{"compound": "Sc2AlF9", "space_group": "P-3m1, #164", "system": "(10-10) facet, terminated by a half layer of F, with AlF beneath, from the bulk band edges", "method": "DFT (r2SCAN)", "electron affinity χ [eV]": 4.42}
{"compound": "Ba3Al2S6", "space_group": "C2/c", "system": "(010) surface, ending in Ba over 2 S, from the bulk band edges", "method": "r2SCAN+rVV10", "electron affinity χ [eV]": 0.63}
{"compound": "rock-salt PbTe", "space_group": "Fm-3m", "system": "(111) surface, ending in half a plane of Pb over Te, from the bulk band edges", "method": "r2SCAN+rVV10", "electron affinity χ [eV]": 3.24, "experimental value": "PbTe (Fm-3m): electron affinity 4.6 eV"}
{"compound": "Ba2NdBiO6", "space_group": "C2/m, #12", "system": "(11-1) facet, O-terminated, with NdBiO2 beneath, from the bulk band edges", "method": "DFT (r2SCAN)", "remark": "4f levels left out", "electron affinity χ [eV]": 2.79}
{"compound": "CaZrTeO6", "space_group": "P-31c", "system": "(10-12) surface, ending in O over O, O and O, from the bulk band edges", "method": "DFT (r2SCAN)", "electron affinity χ [eV]": 3.84}
{"compound": "pseudobrookite Fe2TiO5", "system": "(001) facet, Fe-terminated, with O beneath, from the bulk band edges", "method": "hybrid DFT (HSE06)", "electron affinity χ [eV]": 2.93}
{"compound": "Cs(NH3)OH", "space_group": "P21/c", "system": "(011) surface, ending in H over 2 H (out of 3 H), H (out of 3 H) and NO, from the bulk band edges", "method": "r2SCAN+rVV10", "electron affinity χ [eV]": -0.26}
{"compound": "Sm2Ta2O7Cl2", "space_group": "C2/m, #12", "system": "(010) facet, Sm2Ta2O7Cl2-terminated, with Sm2Ta2O7Cl2 beneath, from the bulk band edges", "method": "DFT (r2SCAN)", "remark": "4f levels left out", "electron affinity χ [eV]": 3.05}